1. MgY on 4H-SiC (000-1): r2SCAN with HSE06 band edges (remark: this method failed its lab check) electron barrier 1.79 eV, hole barrier 1.35 eV